Computed values

amorphous InGaZnO4, Zn atom (neighbours O at 1.89, 1.93, 2.02 and 2.20 Å; H at 1.75 Å; nearest metal Ga at 2.96 Å; 1.75 Å from the defect) at interstitial H (charge 0; as H on metal; nearest metals Zn at 1.8 Å, Zn at 2.3 Å, In at 3.2 Å, Ga at 3.2 Å and In at 3.3 Å) by LAK on r2SCAN geometries (remark: a learned potential made the glass; the structure isn't a minimum in HSE06; this form is never the stable one in HSE06) → integrated s spin density within the atom's PAW sphere -0.016 electrons, p contribution to the atom's net spin in its projector augmented-wave (PAW) sphere 0.014 electrons, d component of the site-projected spin magnetisation (PAW sphere) 0.094 electrons